DFT results

Calculations on the reaction La-O + HF → La-F + H-O of one molecule with one La-O bond in La$_{2}$Si$_{2}$O$_{7}$ with an amorphous structure (at one 2.51 Å bond picked as typical, with the attacked La bonded to 7 O, and the leaving O to 1 Si and 2 La at angles of 97° and 136° to the bond, in the product) with r2SCAN+rVV10 (remark: a learned potential made the glass; other bonds change too; the molecule falls apart with no barrier) yield a distance from the attacked La to the leaving O of 3.85 Å, a distance from the attacked La to the molecule's F of 2.29 Å, a distance from the molecule's F to the transferred H of 1.42 Å and a distance from the leaving O to the transferred H of 1.00 Å.